Calculated properties

[GW (G₀W₀@HSE06)] monoclinic Si₂PN₃ (P2₁, no. 4), keeping the Ge₂PN₃ lattice: onset energy of strong light absorption (abs. coeff. 10/μm) = 3.599 eV, reflectivity at 589 nm = 20.92 %, 589 nm refractive index = 2.686, optical constant k at λ = 589 nm = 0.000, 193 nm refractive index = 2.695, optical constant k at λ = 193 nm = 1.638
[DFT-PBEsol] tetragonal ordered AlP₀.₄As₀.₆ (I4̄m2, no. 119), 2 GPa: onset energy of strong light absorption (abs. coeff. 10/μm) = 3.083 eV, reflectivity at 589 nm = 30.61 %, 589 nm refractive index = 3.477, optical constant k at λ = 589 nm = 0.002, 193 nm refractive index = 1.161, optical constant k at λ = 193 nm = 2.600